Calculated properties

MgPbO2, two-dimensional crystal, +4% in-plane biaxial strain by PBEsol -> IP 4.49 eV
CdCl2, sheet by HSE06 -> IP 8.83 eV
Sr2CoO2I2, two-dimensional crystal by RPBE+U (remark: doubtful) -> IP 4.18 eV
SnSb2Se2Te2, two-dimensional crystal by RPBE (remark: doubtful) -> IP 4.51 eV